Calculated properties

## orthorhombic thallium lead iodide (Cmcm), +3.6% biaxial strain in the (001) plane
DFT-r2SCAN results
longest Pb bond length in the first coordination shell: 3.297 angstrom
out-of-plane strain normal to (001): -2.606 %

## rhombohedral lutetium scandate (R3m)
DFT-r2SCAN results
ρ_calc: 6.725 g/cc
mean nearest-neighbour (NN) spacing: 2.090 angstrom
lattice parameter a: 3.507 angstrom
unit-cell parameter c: 18.63 angstrom
average nearest-neighbor distance at the 6-coordinate Lu site: 2.270 angstrom